Task: estimate the HISS result for O interstitial near the amorphous HfO2/amorphous InGaZnO4 interface (interface 2, 6.9 Å into a-InGaZnO4, bonds to 1 In + 1 O + 1 Zn (q = 0) and to 1 Ga + 3 Zn (q = -2)) (remark: one site in one model; a metastable level in HSE06; includes a wider rearrangement of the stack; the defect moves or rebonds away from this site; not converged with the cell's size; its depth differs with its charge; the same calculation in HSE06 missed its lab check).
Answer: transition level above valence band of amorphous InGaZnO4 (-1/-2) 1.38 eV

Task: estimate the HISS result for missing O atom with N added, near the boundary of amorphous SiO2 on amorphous InGaZnO4 (3.1 Å from interface 2 on the amorphous InGaZnO4 side) (remark: one site in one model; a metastable level in HSE06; the glass itself may hold the carrier; the defect moves or rebonds away from this site; includes a wider rearrangement of the stack; an unsure charge correction; its depth differs with its charge; the same calculation in HSE06 missed its lab check).
Answer: transition level above valence band of amorphous InGaZnO4 (+4/+3) 3.43 eV

Task: estimate the DFT-HSE06 result for N_O defect near the interface between amorphous Al2O3 and the amorphous InGaZnO4 beneath it (distance to interface 2 = 5.2 Å, in a-Al2O3, Al coordination number 3) (remark: one site in one model; one charge is only metastable; a nearby site is lower; a lower state of another sort isn't counted; includes a wider rearrangement of the stack; not converged with the cell's size; an unsure charge correction; this method missed its lab check).
Answer: transition level above valence band of amorphous InGaZnO4 (+4/+3) 3.02 eV, transition level below conduction band of amorphous InGaZnO4 (+4/+3) -0.40 eV, transition level above valence band of amorphous Al2O3 (+4/+3) 2.71 eV and transition level below conduction band of amorphous Al2O3 (+4/+3) 2.73 eV